Crystal; Space group; Method; Cell volume per atom [Å³ per atom]
SnAu₅Ag₃; Imm2; DFT (PBEsol); 17.5
Cd₂CaTeO₆; R3; SevenNet-0 (machine-learned potential); 13.7
LuAgSn; P63mc; MACE-MPA-0 (machine-learned potential); 23.0
Ba₄SiGeO₈; Pm; MACE-MPA-0 (machine-learned potential); 19.1
Zn₄HgS₃Se₂; Imm2; vdW-DF-cx; 22.4
GaRhFeRu; F-43m; SevenNet-0 (machine-learned potential); 13.7
Pt₂NbTaSi₂; Pmn2₁; PET-OMat-S (machine-learned potential); 15.4
Mg₄Ca₃; I4/mmm; SevenNet-l3i5 (machine-learned potential); 30.6